When N2/porous graphene (one molecule, free-standing sheet, one C6 ring removed, 6 rim atoms with one H each) (permeation TS) is calculated with r2SCAN+rVV10, the vertical distance from the center of mass (COM) to the sheet's midplane is 0.00 angstrom, the COM-to-defect-center distance projected onto the sheet plane is 0.00 angstrom, the acute angle between the molecule's axis and the sheet's normal is 28 degrees, the Bader charge q of the molecule is -0.02 e, the shortest contact distance d_min from N in the molecule to H in the sheet is 2.06 angstrom and the N-N bond length in the molecule is 1.100 Å.
When a free-standing h-BN monolayer with one Cl2 molecule on it and a four-atom pore (one N and its three neighbours removed) whose 6 edge atoms are replaced by O (permeation TS) is calculated with r2SCAN+rVV10, the vertical distance from the center of mass (COM) to the sheet's midplane is 0.91 angstrom, the COM-to-defect-center distance projected onto the sheet plane is 0.45 angstrom, the acute angle between the molecule's axis and the sheet's normal is 24 degrees, the Bader charge q of the molecule is 0.01 e, the shortest contact distance d_min from Cl in the molecule to O in the sheet is 2.65 angstrom and the Cl-Cl bond length in the molecule is 1.961 Å.
We ran r2SCAN+rVV10 on an isolated N2 molecule on defect-free, free-standing hexagonal bilayer SiO2 (permeation TS) and found that its vertical distance from the center of mass (COM) to the sheet's midplane is 1.99 angstrom, its acute angle between the molecule's axis and the sheet's normal is 0 degrees, its Bader charge q of the molecule is -0.02 e, its shortest contact distance d_min from N in the molecule to O in the sheet is 2.72 angstrom, its shortest contact distance d_min from N in the molecule to Si in the sheet is 3.07 angstrom and its N-N bond length in the molecule is 1.099 Å.